When CaZr4N6 (Cmcm) is calculated with DFT (r2SCAN), the single-crystal elastic constant C11 is 436 GPa, the single-crystal elastic constant C12 is 84.1 GPa, the single-crystal elastic constant C13 is 94.8 GPa, the single-crystal elastic constant C22 is 395 GPa, the single-crystal elastic constant C23 is 124 GPa and the single-crystal elastic constant C33 is 265 GPa.
We ran DFT (r2SCAN) on monoclinic La₂YScS₆ (No. 14) and found that its single-crystal elastic constant C11 is 99.3 GPa, its single-crystal elastic constant C12 is 62.6 GPa, its single-crystal elastic constant C13 is 45.5 GPa, its single-crystal elastic constant C22 is 149 GPa, its single-crystal elastic constant C23 is 53.4 GPa and its single-crystal elastic constant C33 is 112 GPa.
When monoclinic Rb₃Sm₂TmTe₆ (No. 12) is calculated with r2SCAN+rVV10, the ΔE(VB1–VB2) is 0.00 eV.
We ran r2SCAN+U on manganotantalite (MnTa₂O₆) and found that its magnetization M is 0.00 μB per atom.